Computed values

Ru (space group No. 225) (under a constant hydrostatic pressure of 8 GPa, in tension along [100], other stresses relaxed, stress and strain counted from the hydrostatic state) was studied in r²SCAN (remark: past the first instability in r2SCAN), where its volume change (at 25% tensile strain) equals 11.4 %, its volume change (at 27.5% tensile strain) equals 12.6 %, its volume change (at 30% tensile strain) equals 13.8 % and its volume change (at 32.5% tensile strain) equals 14.8 %.